| Compound | System | Method | Result |
|---|---|---|---|
| gaseous ReO(OH)⁺ | quartet, cation of: hydroxooxorhenium | ωB97X-D3(BJ) | ZPE 0.446 eV |
| gaseous NBr2⁺ | singlet, cation of: nitrogen dibromide | ωB97X-D3(BJ) | ZPE 0.106 eV |
| gaseous SiF2BrI⁺ | doublet, cation of: bromodifluoroiodosilane | ωB97X-D3(BJ) | ZPE 0.232 eV; lowest normal-mode frequency (harmonic) 72 cm-1; maximum harmonic wavenumber ν̃_max 1074 cm-1 |
| gaseous BMe2F | name: fluorodimethylborane | ωB97X-D3(BJ) | ZPE 2.173 eV |
| gaseous Ga(O)Me⁻ | doublet, anion of: methyloxogallium | ωB97X-D3(BJ) | ZPE 0.998 eV; lowest normal-mode frequency (harmonic) 77 cm-1; maximum harmonic wavenumber ν̃_max 3118 cm-1 |
| gaseous Sn(NMe2)2 | name: bis(dimethylamido)tin | ωB97X-D3(BJ) | ZPE 4.470 eV |
| gaseous SnF4(NHMe2) | name: (dimethylamine)tetrafluorotin | ωB97X-D3(BJ) | ZPE 2.863 eV |
| gaseous Co(CO)(NO)(PH3)⁻ | doublet, anion of: carbonyl(nitrosyl)(phosphine)cobalt | ωB97X-D3(BJ) | ZPE 1.135 eV |
| gaseous NF⁻ | doublet, anion of: nitrogen monofluoride | ωB97X-D3(BJ) | ZPE 0.049 eV; vibrational frequency (harmonic) 796 cm-1 |
| gaseous In(OAc)2⁺ | singlet, cation of: bis(acetato)indium | ωB97X-D3(BJ) | ZPE 2.820 eV |
| gaseous CF3Cl⁺ | doublet, cation of: chlorotrifluoromethane | ωB97X-D3(BJ) | ZPE 0.396 eV; lowest normal-mode frequency (harmonic) 102 cm-1; maximum harmonic wavenumber ν̃_max 1605 cm-1 |
| gaseous SiF2(NHtBu)⁺ | singlet, cation of: (tert-butylamido)difluorosilicon | ωB97X-D3(BJ) | ZPE 3.999 eV |
| gaseous CFI⁻ | doublet, anion of: fluoroiodomethylene | ωB97X-D3(BJ) | ZPE 0.094 eV |
| gaseous SOF4 | name: thionyl tetrafluoride | ωB97X-D3(BJ) | ZPE 0.492 eV; lowest normal-mode frequency (harmonic) 178 cm-1; maximum harmonic wavenumber ν̃_max 1409 cm-1 |
| gaseous SnH2(SiH3)⁺ | singlet, cation of: dihydrido(silyl)tin | ωB97X-D3(BJ) | ZPE 1.028 eV; lowest normal-mode frequency (harmonic) 27 cm-1; maximum harmonic wavenumber ν̃_max 2329 cm-1 |
| gaseous Al(OSiH3) | name: (siloxo)aluminium | ωB97X-D3(BJ) | ZPE 0.804 eV; lowest normal-mode frequency (harmonic) 75 cm-1; maximum harmonic wavenumber ν̃_max 2247 cm-1 |